Calculated properties

r2SCAN shifted to the HSE06 gap run on NbTeO5 in No. 1 finished: real part of the refractive index at 589 nm with the electric field 38° off the a axis = 2.23, principal refractive index at 589 nm (axis inclined 19° to c) = 2.36, n (λ = 589 nm, E at 33° to b) = 2.47
r2SCAN shifted to the HSE06 gap + spin-orbit coupling run on PbBAsO5 in No. 144 finished: ordinary refractive index at 589 nm = 1.95, refractive index nc at 589 nm = 1.99
r2SCAN+rVV10 shifted to the HSE06 gap run on NbTeSeI2 in No. 12 finished: principal refractive index at 589 nm (axis inclined 54° to c) = 2.94, nb(589 nm) = 3.15, real part of the refractive index at 589 nm with the electric field 31° off the a axis = 3.55
r2SCAN shifted to the HSE06 gap run on Cu2In2SeS3 in No. 5 finished: refractive index at 589 nm for light polarized almost perpendicular to the bc plane = 2.88, principal refractive index at 589 nm (axis inclined 5° to c) = 2.94, nb(589 nm) = 2.95
r2SCAN+rVV10 shifted to the HSE06 gap run on C10H11NOS in No. 2 finished: n (λ = 589 nm, E at 24° to b) = 1.61, principal refractive index at 589 nm (axis inclined 28° to c) = 1.86, real part of the refractive index at 589 nm with the electric field 35° off the a axis = 1.94
r2SCAN+U shifted to the HSE06 gap run on Mg14NiVO16 in No. 123 finished: ordinary refractive index at 589 nm = 1.75, refractive index nc at 589 nm = 1.77
r2SCAN shifted to the HSE06 gap run on RbLiAc2O4 in Cmcm finished: RI at 589 nm (along a) = 1.89, nb(589 nm) = 1.88, refractive index nc at 589 nm = 1.88
r2SCAN shifted to the HSE06 gap run on Pr2Ta2O7Cl2 in No. 12 finished: n (λ = 589 nm, E nearly ⊥ ab) = 2.11, real part of the refractive index at 589 nm with the electric field 7° off the a axis = 2.12, nb(589 nm) = 2.14
r2SCAN+U shifted to the HSE06 gap run on chromium niobate in No. 12 finished: real part of the refractive index at 589 nm with the electric field 16° off the a axis = 2.17, nb(589 nm) = 2.19, principal refractive index at 589 nm (axis inclined 33° to c) = 2.28
r2SCAN shifted to the HSE06 gap run on DyTmAg2Se4 in No. 35 finished: RI at 589 nm (along a) = 3.07, nb(589 nm) = 3.07, refractive index nc at 589 nm = 3.03
r2SCAN shifted to the HSE06 gap run on Sc6PoO12 in No. 148 finished: ordinary refractive index at 589 nm = 2.17, refractive index nc at 589 nm = 2.12
r2SCAN+rVV10 shifted to the HSE06 gap run on NaSnP in No. 186 finished: ordinary refractive index at 589 nm = 3.88, refractive index nc at 589 nm = 3.49
r2SCAN+U shifted to the HSE06 gap run on Na4CoRh3O8 in R-3m finished: ordinary refractive index at 589 nm = 2.50, refractive index nc at 589 nm = 2.12
r2SCAN+rVV10 shifted to the HSE06 gap run on K2Pb2USe6 in No. 12 finished: index of refraction at 589 nm for light polarized perpendicular to the ab-plane = 2.53, RI at 589 nm (along a) = 3.35, nb(589 nm) = 3.45
r2SCAN+rVV10 shifted to the HSE06 gap run on TlAgThCl6 in No. 163 finished: ordinary refractive index at 589 nm = 1.83, refractive index nc at 589 nm = 1.82
r2SCAN+rVV10 shifted to the HSE06 gap run on AlSiAsS in P3m1 finished: ordinary refractive index at 589 nm = 3.07, refractive index nc at 589 nm = 2.75
r2SCAN+rVV10 shifted to the HSE06 gap run on FrGeCl3 in No. 160 finished: ordinary refractive index at 589 nm = 2.14, refractive index nc at 589 nm = 2.09
r2SCAN+rVV10 shifted to the HSE06 gap run on Sr3AlAs3 in Cmce finished: RI at 589 nm (along a) = 3.53, nb(589 nm) = 3.22, refractive index nc at 589 nm = 3.30
r2SCAN shifted to the HSE06 gap run on Rb4Pb9 in No. 11 finished: principal refractive index at 589 nm (axis inclined 28° to c) = 3.88, nb(589 nm) = 4.49, real part of the refractive index at 589 nm with the electric field 15° off the a axis = 4.50
r2SCAN+rVV10 shifted to the HSE06 gap run on KTlZnCl4 in No. 11 finished: nb(589 nm) = 1.81, index of refraction for 589 nm light polarized perpendicular to the bc-plane = 1.82, refractive index nc at 589 nm = 1.86
r2SCAN+rVV10 shifted to the HSE06 gap run on Rb6Au2Br3Cl in No. 12 finished: principal refractive index at 589 nm (axis inclined 36° to c) = 1.84, real part of the refractive index at 589 nm with the electric field 50° off the a axis = 1.85, nb(589 nm) = 1.87
r2SCAN shifted to the HSE06 gap run on KUTaO6 in No. 74 finished: RI at 589 nm (along a) = 2.03, nb(589 nm) = 2.03, refractive index nc at 589 nm = 2.00
r2SCAN shifted to the HSE06 gap run on CuGa2AsSe2 in I-4m2 finished: ordinary refractive index at 589 nm = 3.33, refractive index nc at 589 nm = 3.51
r2SCAN+rVV10 shifted to the HSE06 gap run on Cd3Ga2Cl8 in C2/m finished: principal refractive index at 589 nm (axis inclined 10° to c) = 1.97, nb(589 nm) = 1.98, refractive index at 589 nm for light polarized almost perpendicular to the bc plane = 1.98
r2SCAN+U+rVV10 shifted to the HSE06 gap run on NiMn5O12 in No. 12 finished: index of refraction at 589 nm for light polarized perpendicular to the ab-plane = 2.31, nb(589 nm) = 2.95, RI at 589 nm (along a) = 2.95
r2SCAN shifted to the HSE06 gap + spin-orbit coupling run on YOAt in No. 129 finished: ordinary refractive index at 589 nm = 2.47, refractive index nc at 589 nm = 2.26
r2SCAN shifted to the HSE06 gap run on Ba2Ho(BO3)2Cl in No. 11 finished: principal refractive index at 589 nm (axis inclined 37° to c) = 1.72, nb(589 nm) = 1.78, real part of the refractive index at 589 nm with the electric field 31° off the a axis = 1.79
r2SCAN+rVV10 shifted to the HSE06 gap run on C20H18O in No. 2 finished: principal refractive index at 589 nm (axis inclined 32° to c) = 1.77, n (λ = 589 nm, E at 52° to b) = 1.81, real part of the refractive index at 589 nm with the electric field 23° off the a axis = 2.08
r2SCAN shifted to the HSE06 gap run on KBeAmF6 in No. 11 finished: real part of the refractive index at 589 nm with the electric field 52° off the a axis = 1.47, principal refractive index at 589 nm (axis inclined 29° to c) = 1.47, nb(589 nm) = 1.48
r2SCAN+rVV10 shifted to the HSE06 gap run on CsICl4 in No. 15 finished: principal refractive index at 589 nm (axis inclined 12° to c) = 1.96, nb(589 nm) = 2.06, real part of the refractive index at 589 nm with the electric field 19° off the a axis = 2.31
r2SCAN shifted to the HSE06 gap + spin-orbit coupling run on Sr2SnBiAs in No. 11 finished: nb(589 nm) = 3.78, real part of the refractive index at 589 nm with the electric field 52° off the a axis = 3.49, principal refractive index at 589 nm (axis inclined 36° to c) = 4.49
r2SCAN+U shifted to the HSE06 gap run on Cs2KMnF6 in No. 139 finished: ordinary refractive index at 589 nm = 1.54, refractive index nc at 589 nm = 1.49